Simulation summary

Q: What does r²SCAN give for Na$_3$CrNp$_2$N$_6$ in C2/m, No. 12?
A: The opposite-spin valence band edge below the VBM is 0.55 eV and the opposite-spin conduction band edge above the CBM is 0.57 eV.

Task: estimate the r2SCAN+rVV10 result for Ca2NiIr in R3m.
Answer: avg. Bader charge (Ca) 1.08 e, avg. Bader charge (Ni) -0.53 e and avg. Bader charge (Ir) -1.63 e

Task: estimate the r²SCAN result for ScSn$_3$ in Cmcm, No. 63.
Answer: real permittivity ε′ at 633 nm -12 and imaginary part of the dielectric function at 633 nm 30

Q: What does r2SCAN+rVV10 give for Bi$_2$S$_2$ICl in Pmm2, No. 25?
A: The centroid of the occupied I 5p PDOS (E$_{VBM}$ = 0) is -1.48 eV, the 3p orbital population per Cl atom (occupied states) is 5.5 and the centroid of the occupied Cl 3p PDOS (E$_{VBM}$ = 0) is -2.57 eV.